Simulation summary

crystal	system	method	remark	spin moment of the ferromagnetic slab after coating minus that before [μB per molecule]
bare (0001)-oriented cobalt surface	ordered monolayer of the sulfonic acid C4H10O3S (R-SO3H → RSO3* + ½ H2, R = butyl), surface density 3.81 molecules per nm², 1 in each cell	BEEF-vdW on rev-vdW-DF2 geometries	not checked against measurements; uncertain by about 0.2 μB	0.1